Computed values

Within r2SCAN+U, Ba4FeRuO8 (space group Cmmm) is found to have an ω_max of 686 cm^-1, an average phonon frequency of 269 cm^-1, a Debye characteristic temperature from the first moment of the phonon spectrum of 515 K, a largest phonon band gap of 0 cm^-1, a vibrational zero-point energy of 49.9 meV per atom and a mass-specific isochoric heat capacity at 298 K of 0.355 kJ/(kg K).

Within DFT (r2SCAN), GdZnSn2 (space group P4/nmm, tetragonal) is found to have an ω_max of 180 cm^-1, an average phonon frequency of 105 cm^-1, a Debye characteristic temperature from the first moment of the phonon spectrum of 201 K, a largest phonon band gap of 0 cm^-1, a vibrational zero-point energy of 19.5 meV per atom and a mass-specific isochoric heat capacity at 298 K of 0.212 kJ/(kg K).

Within r2SCAN+rVV10, Cs3Sb2Br9 (space group P-3m1, trigonal) is found to have an ω_max of 211 cm^-1, an average phonon frequency of 79 cm^-1, a Debye characteristic temperature from the first moment of the phonon spectrum of 151 K, a largest phonon band gap of 15 cm^-1, a vibrational zero-point energy of 14.7 meV per atom and a mass-specific isochoric heat capacity at 298 K of 0.252 kJ/(kg K).

BiSb3Te6 (space group Cm, monoclinic) was studied in r2SCAN+rVV10, where its ω_max equals 169 cm^-1, its average phonon frequency equals 87 cm^-1, its Debye characteristic temperature from the first moment of the phonon spectrum equals 166 K, its largest phonon band gap equals 0 cm^-1, its vibrational zero-point energy equals 16.1 meV per atom and its mass-specific isochoric heat capacity at 298 K equals 0.183 kJ/(kg K).

Within r2SCAN+rVV10, Pb2Cu3O2(NO3)2(SeO3)2 (space group Cmc21) is found to have an ω_max of 1409 cm^-1, a highest zone-centre LO frequency of 1405 cm^-1, an average phonon frequency of 409 cm^-1, a Debye characteristic temperature from the first moment of the phonon spectrum of 785 K, a largest phonon band gap of 270 cm^-1 and a vibrational zero-point energy of 76.1 meV per atom.

Within DFT (r2SCAN), CsAcMo2O8 (space group P-3m1, trigonal) is found to have an ω_max of 967 cm^-1, a highest zone-centre LO frequency of 967 cm^-1, an average phonon frequency of 325 cm^-1, a Debye characteristic temperature from the first moment of the phonon spectrum of 623 K, a largest phonon band gap of 418 cm^-1 and a vibrational zero-point energy of 60.4 meV per atom.

AgAsSe (space group P2_1, monoclinic) was studied in DFT (r2SCAN) (remark: has imaginary modes; may be too low, without LO-TO splitting), where its ω_max equals 268 cm^-1.

Within r2SCAN+U, Ca2FePdO6 (space group C2/m, monoclinic) (remark: has imaginary modes; may be too low, without LO-TO splitting) is found to have an ω_max of 654 cm^-1.

Within r2SCAN+rVV10, AgAuCl4 (space group C2/c, monoclinic) is found to have an ω_max of 351 cm^-1, a highest zone-centre LO frequency of 351 cm^-1, an average phonon frequency of 155 cm^-1, a Debye characteristic temperature from the first moment of the phonon spectrum of 297 K, a largest phonon band gap of 97 cm^-1 and a vibrational zero-point energy of 28.8 meV per atom.

ordered BaTe0.75Se0.25 (space group Pmmm, orthorhombic) was studied in r2SCAN+rVV10, where its ω_max equals 151 cm^-1, its highest zone-centre LO frequency equals 151 cm^-1, its average phonon frequency equals 85 cm^-1, its Debye characteristic temperature from the first moment of the phonon spectrum equals 163 K, its largest phonon band gap equals 0 cm^-1 and its vibrational zero-point energy equals 15.8 meV per atom.

Bi2In3S7 (space group Cmc2_1, orthorhombic) was studied in r2SCAN+rVV10, where its ω_max equals 310 cm^-1, its average phonon frequency equals 152 cm^-1, its Debye characteristic temperature from the first moment of the phonon spectrum equals 291 K, its largest phonon band gap equals 0 cm^-1, its vibrational zero-point energy equals 28.3 meV per atom and its mass-specific isochoric heat capacity at 298 K equals 0.287 kJ/(kg K).

RbSb2 (space group C2/m, monoclinic) was studied in r2SCAN+rVV10, where its ω_max equals 187 cm^-1, its highest zone-centre LO frequency equals 186 cm^-1, its average phonon frequency equals 88 cm^-1, its Debye characteristic temperature from the first moment of the phonon spectrum equals 170 K, its largest phonon band gap equals 56 cm^-1 and its vibrational zero-point energy equals 16.4 meV per atom.

PrIn2Cl5 (space group Pnma, orthorhombic) was studied in r2SCAN+rVV10, where its ω_max equals 252 cm^-1, its highest zone-centre LO frequency equals 252 cm^-1, its average phonon frequency equals 116 cm^-1, its Debye characteristic temperature from the first moment of the phonon spectrum equals 222 K, its largest phonon band gap equals 0 cm^-1 and its vibrational zero-point energy equals 21.5 meV per atom.

Within DFT (r2SCAN), Y4Ga2O9 (space group P2_1/c, monoclinic) is found to have an ω_max of 812 cm^-1, an average phonon frequency of 338 cm^-1, a Debye characteristic temperature from the first moment of the phonon spectrum of 649 K, a largest phonon band gap of 51 cm^-1, a vibrational zero-point energy of 63.0 meV per atom and a mass-specific isochoric heat capacity at 298 K of 0.459 kJ/(kg K).

K2SO4 (space group Pnma) was studied in DFT (r2SCAN), where its ω_max equals 1190 cm^-1, its highest zone-centre LO frequency equals 1190 cm^-1, its average phonon frequency equals 406 cm^-1, its Debye characteristic temperature from the first moment of the phonon spectrum equals 779 K, its largest phonon band gap equals 355 cm^-1 and its vibrational zero-point energy equals 75.5 meV per atom.

schafarzikite-type MnSb2O4 was studied in r2SCAN+U, where its ω_max equals 722 cm^-1, its average phonon frequency equals 302 cm^-1, its Debye characteristic temperature from the first moment of the phonon spectrum equals 580 K, its largest phonon band gap equals 36 cm^-1, its vibrational zero-point energy equals 56.2 meV per atom and its mass-specific isochoric heat capacity at 298 K equals 0.390 kJ/(kg K).

NaPr2OsO6 (space group P2_1/c, monoclinic) was studied in DFT (r2SCAN), where its ω_max equals 708 cm^-1, its average phonon frequency equals 320 cm^-1, its Debye characteristic temperature from the first moment of the phonon spectrum equals 614 K, its largest phonon band gap equals 36 cm^-1, its vibrational zero-point energy equals 59.6 meV per atom and its mass-specific isochoric heat capacity at 298 K equals 0.337 kJ/(kg K).

Within DFT (r2SCAN), Ba3Sc2F12 (space group P4/mbm) is found to have an ω_max of 537 cm^-1, a highest zone-centre LO frequency of 533 cm^-1, an average phonon frequency of 245 cm^-1, a Debye characteristic temperature from the first moment of the phonon spectrum of 470 K, a largest phonon band gap of 0 cm^-1 and a vibrational zero-point energy of 45.6 meV per atom.

MnPS4 (space group C2/m, monoclinic) was studied in r2SCAN+rVV10 (remark: may be too low, without LO-TO splitting), where its ω_max equals 471 cm^-1.

SrIrO4 (space group Pbcm, orthorhombic) was studied in DFT (r2SCAN) (remark: may be too low, without LO-TO splitting), where its ω_max equals 765 cm^-1.

Ag2ZrTeO6 (space group R-3, rhombohedral) was studied in DFT (r2SCAN), where its ω_max equals 820 cm^-1, its average phonon frequency equals 313 cm^-1, its Debye characteristic temperature from the first moment of the phonon spectrum equals 600 K, its largest phonon band gap equals 96 cm^-1, its vibrational zero-point energy equals 58.2 meV per atom and its mass-specific isochoric heat capacity at 298 K equals 0.377 kJ/(kg K).

KNaCuSi4O10 (space group P-1) was studied in DFT (r2SCAN), where its ω_max equals 1190 cm^-1, its highest zone-centre LO frequency equals 1189 cm^-1, its average phonon frequency equals 470 cm^-1, its Debye characteristic temperature from the first moment of the phonon spectrum equals 902 K, its largest phonon band gap equals 162 cm^-1 and its vibrational zero-point energy equals 87.4 meV per atom.

AgSeO4 (space group C2/c, monoclinic) was studied in DFT (r2SCAN), where its ω_max equals 878 cm^-1, its highest zone-centre LO frequency equals 876 cm^-1, its average phonon frequency equals 366 cm^-1, its Debye characteristic temperature from the first moment of the phonon spectrum equals 702 K, its largest phonon band gap equals 283 cm^-1 and its vibrational zero-point energy equals 68.0 meV per atom.

AuCd-type MoIr was studied in DFT (r2SCAN), where its ω_max equals 263 cm^-1, its average phonon frequency equals 167 cm^-1, its Debye characteristic temperature from the first moment of the phonon spectrum equals 320 K, its largest phonon band gap equals 0 cm^-1, its vibrational zero-point energy equals 31.0 meV per atom and its mass-specific isochoric heat capacity at 298 K equals 0.164 kJ/(kg K).

Within DFT (r2SCAN), HgIr2S4 (space group Fd-3m) is found to have an ω_max of 418 cm^-1, an average phonon frequency of 240 cm^-1, a Debye characteristic temperature from the first moment of the phonon spectrum of 461 K, a largest phonon band gap of 75 cm^-1, a vibrational zero-point energy of 44.7 meV per atom and a mass-specific isochoric heat capacity at 298 K of 0.214 kJ/(kg K).

Within r2SCAN+rVV10, C4H8CuF2N2O2 (space group P21/c) is found to have an ω_max of 3357 cm^-1, a highest zone-centre LO frequency of 3357 cm^-1, an average phonon frequency of 1045 cm^-1, a Debye characteristic temperature from the first moment of the phonon spectrum of 2005 K, a largest phonon band gap of 1396 cm^-1 and a vibrational zero-point energy of 194.3 meV per atom.

Within r2SCAN+U+rVV10, O1-CoO2 is found to have an ω_max of 722 cm^-1, a highest zone-centre LO frequency of 722 cm^-1, an average phonon frequency of 456 cm^-1, a Debye characteristic temperature from the first moment of the phonon spectrum of 874 K, a largest phonon band gap of 0 cm^-1 and a vibrational zero-point energy of 84.8 meV per atom.

Mg3VO4 (space group P2/c, monoclinic) was studied in r2SCAN+U, where its ω_max equals 683 cm^-1, its highest zone-centre LO frequency equals 682 cm^-1, its average phonon frequency equals 387 cm^-1, its Debye characteristic temperature from the first moment of the phonon spectrum equals 742 K, its largest phonon band gap equals 0 cm^-1 and its vibrational zero-point energy equals 72.0 meV per atom.

WN2 (space group Fd-3m) was studied in DFT (r2SCAN), where its ω_max equals 1251 cm^-1, its average phonon frequency equals 399 cm^-1, its Debye characteristic temperature from the first moment of the phonon spectrum equals 766 K, its largest phonon band gap equals 267 cm^-1, its vibrational zero-point energy equals 74.3 meV per atom and its mass-specific isochoric heat capacity at 298 K equals 0.261 kJ/(kg K).

MnSnTeO6 (space group P-31c, trigonal) was studied in r2SCAN+U, where its ω_max equals 698 cm^-1, its highest zone-centre LO frequency equals 698 cm^-1, its average phonon frequency equals 382 cm^-1, its Debye characteristic temperature from the first moment of the phonon spectrum equals 732 K, its largest phonon band gap equals 55 cm^-1 and its vibrational zero-point energy equals 71.0 meV per atom.

Pd2ZrO6 (space group P-31m, trigonal) was studied in DFT (r2SCAN), where its ω_max equals 741 cm^-1, its average phonon frequency equals 392 cm^-1, its Debye characteristic temperature from the first moment of the phonon spectrum equals 752 K, its largest phonon band gap equals 84 cm^-1, its vibrational zero-point energy equals 72.9 meV per atom and its mass-specific isochoric heat capacity at 298 K equals 0.411 kJ/(kg K).

BiRhO3 (space group Pnma, orthorhombic) was studied in DFT (r2SCAN), where its ω_max equals 583 cm^-1, its average phonon frequency equals 301 cm^-1, its Debye characteristic temperature from the first moment of the phonon spectrum equals 578 K, its largest phonon band gap equals 0 cm^-1, its vibrational zero-point energy equals 56.0 meV per atom and its mass-specific isochoric heat capacity at 298 K equals 0.282 kJ/(kg K).